First-principles data

As measured, MnPtSb (half-Heusler, F-43m) has an ordered moment of 4.02 μB (for Mn, spin moment only, XMCD sum rules). According to DFT (PBEsol), MnPtSb [P4/nmm] has a spin polarization near EF of 22.52 %, a highest spin magnetic moment among all atomic sites of 3.639 μ_B and a ΔE relative to the F-43m configuration of 243.9 meV/atom. At the DFT (PBE) level, a freestanding sheet of VWZr2Se8 shows a spin polarization near EF of 14.60 % and a highest spin magnetic moment among all atomic sites of 1.114 μ_B. According to DFT (PBEsol), CoCrBr4 [#65] (at 2 GPa) has a spin polarization near EF of 99.95 % and a highest spin magnetic moment among all atomic sites of 3.021 μ_B. According to DFT (PBEsol), FeRuBi2O6 [#146] (-1% biaxial strain in the (0001) plane) has a spin polarization near EF of 24.35 %, a highest spin magnetic moment among all atomic sites of 3.595 μ_B, an energy difference ΔE with respect to the unstrained lattice of 1.746 meV/atom and an avg. in-plane stress (+ = tension) of -2.203 GPa. According to PW91, a freestanding sheet of VS2 (+1.2% biaxial strain in its plane) has a spin polarization near EF of 1.72 %, an energy difference ΔE with respect to the unstrained lattice of 2.513 meV/atom and a mean normal membrane stress (tension positive) of 1.186 N/m. According to DFT (PBE), VZnNa2O4 [#187] (remark: doubtful) has a spin polarization near EF of -16.60 % and a highest spin magnetic moment among all atomic sites of 0.246 μ_B. At the DFT (PBEsol) level, Pb2TiRuO6 [Pmm2] (on the lattice of Ba2TiRuO6) (remark: doubtful) shows a spin polarization near EF of 19.02 % and a highest spin magnetic moment among all atomic sites of 0.450 μ_B. At the DFT (PBE) level, C14 HfFe2 [P63/mmc] shows a spin polarization near EF of -8.34 % and a highest spin magnetic moment among all atomic sites of 1.806 μ_B.